| Crystal | Symmetry | System | Method | Remark | Hole mass (harmonic mean over directions) [m_e] |
|---|---|---|---|---|---|
| CdS₄Zn₃ | Amm2 | - | r²SCAN | - | 0.413 |
| Ba₂O₆ScTa | Pmm2 | +1.5% uniaxial deformation along [100] | GGA-PBE | doubtful | 1.734 |
| In2O3 | Pbcn | - | GGA-PBE | doubtful | 2.232 |
| BGa₂P₃ | P3m1 | - | GGA-PBEsol | - | 0.240 |
| Hf₂O₉SnSr₃ | P-3m1 | biaxially strained by +1.6% in the (0001) plane, cell otherwise fixed | GGA-PBEsol | doubtful | 1.191 |
| KO₆Sn₂Y | P4/mmm | - | GGA-PBE | - | 1.701 |
| Mo₂Se₃Te | P3m1 | +2.4% isotropic strain within the (0001) plane | GLLB-SC | - | 0.963 |
| In₃N₅Y₂ | I4/mmm | - | GGA-PBE | doubtful: the gap is so narrow that the bands may be inverted | 0.661 |
| Y2MgP2Br2 | R3m | - | GGA-PBE | - | 1.780 |
| Ga₄Se₃Te₃ | - | two-dimensional crystal, keeping the Sb₄Se₃Te₃ lattice | r²SCAN | doubtful: a control may not isolate what it is meant to, or may not be quite as described | 0.451 |
| AlCu₂O₄Sc | P-3m1 | - | GGA-PBEsol | doubtful | 1.356 |
| Ge₅Si₁₁ | Pm | - | GLLB-SC | - | 0.182 |